r²SCAN run on Ti3SnO (#221) finished: B0 = 136 GPa